DFT results

| formula | space group | system | theory | remark | result |
|---|---|---|---|---|---|
| plutonium tribromide | #63 | - | LDA+U | - | magnetic moment 1.25 μ_B/atom |
| BaCaLa | #129 | - | PET-OMat-S (machine-learned potential) | - | wavenumber of the lowest-lying optical phonon at the Brillouin zone centre (negative if imaginary) 30.08 1/cm |
| KMnCl3 | P4/mbm | (100) surface, 6.9 Å film | BEEF-vdW | not the ground state | CBM depth below vacuum 3.78 eV |
| ordered PtS0.25SeTe0.75 | #6 | neutral vacant Pt site (Va_Pt) (site 4 of 4), supercell of 24 atoms | rVV10 | - | density of states within about 0.4 eV of the Fermi energy 0.429 states/eV per atom |
| AlCu3Ti | #160 | - | GGA-PBEsol | - | formation energy -0.15 eV atom⁻¹ |
| Ga2LaSc2 | #139 | - | r²SCAN | - | formation energy -0.59 eV atom⁻¹ |
| NiPb3Sr | #107 | - | r²SCAN | - | density of states within about 0.4 eV of the Fermi energy 0.399 states/eV per atom |
| AuHf4Ir(1 1 0) surface | #123 | 6.8 Å thick | r²SCAN | - | computed band-gap energy 0.00 eV |
| Br2CaClIn | #63 | neutral vacant Cl site (Va_Cl), 30 atoms per supercell, pure elements as reference | r²SCAN+rVV10 | - | E_form 4.27 eV |
| ferroelectric lithium tantalate | - | B dopant on a Li site (B_Li), 1 in every 8 substituted | PET-OMat-S (machine-learned potential) | - | substitution energy 3.67 eV |
| CaHgP2Sr(1 1 0) surface | #36 | 12.3 Å thick | vdW-DF3-opt1 | doubtful: it includes the strain energy of another functional's geometry | γ_surf 1.06 J/m2 |
| Fe5O8(1 0 0) surface | #12 | 9.5 Å thick | HSE12s | - | computed band-gap energy 2.82 eV |
| Co3La2Ru | #194 | - | vdW-DF2 | - | density of states within about 0.4 eV of the Fermi energy 1.580 states/eV per atom |
| AlGa2La4(10-11) surface | #166 | 8.8 Å thick | HSE06 | - | computed band-gap energy 0.00 eV |
| Cu3Ga2Pd4 | #164 | - | r²SCAN | - | lattice parameter a 4.204 Å; c 7.929 Å; theoretical density 10.34 g/cm³; mean nearest-neighbour (NN) spacing 2.535 Å; minimum interatomic distance 2.490 Å |
| Al2La6O | #225 | neutral interstitial La (La_i), 36 atoms per supercell, pure elements as reference | r²SCAN | doubtful | E_form 1.63 eV |